bare InAs (110) substrate, surface In atom (bonded to H and 3 As; 0.1 Å below the adsorbate-free surface's top heavy atom) beside the adsorbed product of the step H2 → H* + H* (H2 dissociates at a bond to H), adsorbate coverage of 0.64 per nm² by HSE06 ΔSCF on r²SCAN+rVV10 geometries (remark: its lab check passed, but had no case like this; its calibration, in a metal, may not carry over; the product may have lower forms) => core-level In 3d5/2 binding energy (from the vacuum level of the adsorbate-free surface, calibrated to one measured line) 448.81 eV
bare InP (110) substrate, surface In atom (bonded to 3 P, and to O of the adsorbate; 0.3 Å below the adsorbate-free surface's top heavy atom) beside reacted RuO4 (split into O3Ru (on In and P) and O (on In and P)), adsorbate coverage of 0.68 per nm² by PBEsol ΔSCF on r²SCAN+rVV10 geometries (remark: its lab check passed, but had no case like this; its calibration, in a metal, may not carry over; other products may be lower) => core-level In 3d5/2 binding energy (from the vacuum level of the adsorbate-free surface, calibrated to one measured line) 449.02 eV